Calculations on an In atom (neighbours O at 2.08, 2.09, 2.12 and 2.35 Å; H at 1.91 Å; nearest metal Zn at 3.03 Å; 1.91 Å from the defect) at an O vacancy holding one H (charge 0; as H on metal; the missing O was bonded to 1 In and 2 Zn; nearest metals Zn at 1.6 Å, In at 2.1 Å, Zn at 2.3 Å, In at 2.9 Å and Zn at 3.4 Å) in a-In-Zn-O (cation ratio In:Zn = 1:1) with LAK on r2SCAN geometries (remark: not checked against measurements; a learned potential made the glass; the isotropic part lacks core polarization; this form is never the stable one in HSE06) yield a ¹¹⁵In isotropic hyperfine coupling constant of 185 MHz, a smallest-magnitude principal value of the ¹¹⁵In hyperfine tensor of 174 MHz, a ¹¹⁵In hyperfine coupling tensor principal component (intermediate in magnitude) of 175 MHz and a ¹¹⁵In hyperfine interaction along the principal axis of strongest coupling of 205 MHz. With r2SCAN with HSE06 band edges, we obtain for P in an interstitial position (P_i) in zircon-type ZrSiO4 (under the most favourable growth conditions for the dopant, Δμ_P = 0 eV relative to the elemental phase) (remark: a lower state may be missing; an unsure finite-size correction; not checked against measurements) a defect formation energy ΔH_D,q (q = +4, E_F = E_V) of -6.49 eV, a defect formation energy ΔH_D,q (q = +3, E_F = E_V) of -4.34 eV, a defect formation energy ΔH_D,q (q = -5, E_F = E_V) of 34.72 eV and an E_form (E_F at midgap) of 5.33 eV. Calculations on interstitial H in amorphous In-Sn-O with an In/Sn atomic ratio of 9/1 with HISS (remark: a learned potential made the glass; not checked against measurements) yield a SD over sites of the (+1/-1) CTL (hydridic H only at q = -1) of 0.23 eV. Calculations on Pd migration by the interstitial mechanism in monoclinic ZrO2 (P21/c) (path: the lowest for long-range travel within one plane, charge +2) with r2SCAN (remark: a rival form or path lies close; not checked against measurements) yield a migration energy E_m at ΔV/V_0 = -1.5% (hydrostatic) of 3.800 eV, a migration energy E_m at ΔV/V_0 = +1.5% (hydrostatic) of 3.288 eV, a migration energy at -2% biaxial strain in the (001) plane of 2.963 eV, a hopping barrier at ε = -1% under uniaxial stress σ ∥ [100] of 3.583 eV and a hopping barrier at ε = +1% under uniaxial stress σ ∥ [100] of 3.463 eV. Calculations on a shorted parallel-plate capacitor made of (0001)-oriented WZ Al0.67Sc0.33N and (111)-oriented, titanium-terminated TiN electrodes (8 ML (cation planes), minority cation in zigzag chains, rocksalt TiN strained in-plane to the film, sharp interfaces, single domain, interfacial metal layer of the top electrode replaced by W, P pointing away from the top interface) with PBEsol on r2SCAN+rVV10 geometries (remark: not checked against measurements; the electrode is strained by up to 5.6%; an electrode reconstructed) yield an out-of-plane electric field E_z inside the film (negative if antiparallel to P) of 5.1 MV/cm. Calculations on TaCl5 adsorbed on fluorinated bixbyite Y2O3(111), with 3.1 bridging F per nm² (coverage 0.52 per nm², intact) with r2SCAN+rVV10 yield an adsorption-induced deformation energy of the surface of 1.66 eV, a distortion energy of the adsorbate, E_dist,ads of 1.70 eV, an interaction energy between the distorted adsorbate and distorted surface of -6.60 eV, an adsorption energy contribution from nonlocal vdW correlation of -0.56 eV, a ΔZPE_ads of 0.02 eV and a highest harmonic vibrational frequency of the adsorbate of 375 cm^-1. Calculations on N on S's site next to Ta on W's site in 2H-WS2 (P63/mmc) (2H polytype, at the measured lattice, charge 0, Cs symmetry, local vibrational mode: the 2nd highest of 4, mainly a stretch of Ta-N) with HSE06 yield a harm. freq. of 617 cm^-1. Calculations on Ag at the Σ3 (112) symmetric tilt boundary with a [1-10] tilt axis in fcc rhodium (on Rh sites, solute coverage 5.65 atoms/nm²) with LAK + Landauer transport (remark: the same calculation in r2SCAN missed its lab check on pure metals' clean boundaries; the solute changed the boundary's structure; may not be converged) yield a RA_doped − RA_clean of 0.189 fΩ m², a specific resistance of 0.536 fΩ m², a 1 − T̄ (T̄ = mean electron transmission probability) of 55.6 % and an area-normalized Landauer conductance of 1.037 ×10¹⁵ S/m².